Calculated properties

crystal & symmetry & functional & V/N [Å3/atom] \\
\hline
tetragonal Pd₈AsS & P4̄ & HSE & 15.1 \\